With r²SCAN, we obtain for the Σ39 (752)[-111] symmetric tilt grain boundary in CsCl-type RuAl a shortest Al-Al distance of 2.52 Å, a shortest Al-Ru distance of 2.38 Å and a shortest Ru-Ru distance of 2.33 Å.

With PBE0-D3(BJ)//ωB97X-D3(BJ), we obtain for the gas-phase dissociation AsHI → AsH + I (remark: not checked against measurements) a bond dissociation energy at 0 K of 2.16 eV.